DFT results

Si(100)-(2×1), with one NH2 and one H on each dimer, and every NH2 on the same side of the row, recoil ejection of SiH from the surface, SiH recoiling as a unit along the outward normal, bound to the surface by 3 Si–Si bonds, its Si initially 2.28 Å below the uppermost atom, 1.18 nm² supercell at 0 K by DFT (r2SCAN) => mean length of its Si-Si bonds to the surface (before the kick) 2.38 Å, Si-H bond length within the group (before the kick) 1.50 Å, group Bader charge q_Bader before recoil -0.06 e